Simulation summary

We ran r2SCAN on Ga₂Rh₂ScLa (P-3m1) and found that its CIELAB lightness is 76, its a* coordinate in CIELAB color space is 3, its b* is 4 and its C* is 5.